When La3SiN (Pnma) is calculated with DFT-PBEsol, the bulk modulus K is 76 GPa.

When SnGeO4 (I41md) is calculated with DFT-r2SCAN, the volumetric mass density is 6.60 g/cm^3, the energy relative to competing phases is 50 meV per atom and the cohesive energy per atom is 4.88 eV/atom.

We ran DFT-HSE06 on Gd3CuO6 (P-1) and found that its calculated band gap is 2.25 eV.

We ran DFT-r2SCAN on Ti2Ni3P3 (Pnma) and found that its volumetric mass density is 5.96 g/cm^3, its energy relative to competing phases is -1 meV per atom, its cohesive energy per atom is 5.17 eV/atom and its DOS(EF) is 0.52 per eV per atom.

We ran DFT-r2SCAN on a (102) slab of keutschite (AgCu2AsS4) and found that its γ_surf is 0.38 J/m².

We ran r2SCAN+rVV10 on Ta4N5 (I4/m) and found that its volumetric mass density is 13.20 g/cm^3, its energy relative to competing phases is 41 meV per atom, its cohesive energy per atom is 7.71 eV/atom and its DOS(EF) is 0.16 per eV per atom.

When LiTiPd6 (Fm-3m) is calculated with phonons alone in PBEsol, at 300 K, the 300 K mean free path of conduction electrons is 6.9 nm.

We ran r2SCAN+rVV10 with independent particles and HSE06's gap, where absorption reaches 1 per μm on Cu2GeSeS2 (Cc) and found that its optical absorption edge taken at α = 1 μm⁻¹ is 1.13 eV.

When Ti6CSe2 (C2/m) is calculated with DFT-r2SCAN, the bulk modulus K is 147 GPa.

We ran DFT-r2SCAN on BaNb7O9 (P4/mmm) and found that its bulk modulus K is 216 GPa.

When CaSnF4 (P4/nmm) is calculated with DFT-r2SCAN, the formation enthalpy is -3.23 eV/atom.

When CrB-type ScSi (Cmcm) (wavelength: 250, thickness: 10) is calculated with DFT-PBEsol, the b* component in CIE L*a*b* color space is -2, the C* value in CIELAB colour space is 3, the fraction of incident solar radiation absorbed by a flat surface is 50 %, the visible light transmittance of a film 10 nm thick is 26 %, the energy width of the hyperbolic regime is 0.38 eV and the ΔR between polarizations at 250 nm is 7 points.

We ran r2SCAN, harmonic on Ca2ScPt7P3 (I-4m2) (element: P) and found that its lowest zone-centre optical mode frequency calculated with r2SCAN (negative if imaginary) is 50 cm^-1, its r2SCAN maximum zone-center phonon frequency without the nonanalytic correction is 417 cm^-1, its ω_min at cell-doubling q-points (r2SCAN, negative if imaginary) is 23 cm^-1, its largest-magnitude imaginary frequency in the r2SCAN phonon spectrum (shown as negative, 0 if none) is 0 cm^-1, its upper limit of the r2SCAN phonon spectrum is 417 cm^-1 and its first moment of the normalized r2SCAN phonon density of states is 181 cm^-1.

We ran DFT-HSE06 on YPS (Pnma) and found that its calculated smallest direct band-gap energy Eg,dir is 0.86 eV.

When a (11-22) slab of Zr10In3Bi3 (P-62m) is calculated with r2SCAN+rVV10, the γ_surf is 1.64 J/m².

When Mg3ZnSe4 (Pmn21) (temperature: 300) is calculated with Boltzmann equation in r2SCAN+rVV10, the mean κ_lat at T = 300 K obtained by solving the phonon Boltzmann equation with r2SCAN force constants is 11.72 W m⁻¹ K⁻¹, the lattice thermal conductivity along the least conductive direction at 300 K (dispersion-corrected r2SCAN) is 11.64 W m⁻¹ K⁻¹, the anisotropy factor κ_lat(max)/κ_lat(min) at T = 300 K from the BTE with the r2SCAN meta-GGA is 1.02, the mean relative phonon linewidth at 300 K (BTE, r2SCAN) is 0.79 % and the ratio of coherence conductivity κc to total lattice thermal conductivity κL at 300 K (BTE with the r2SCAN functional) is 1.15 %.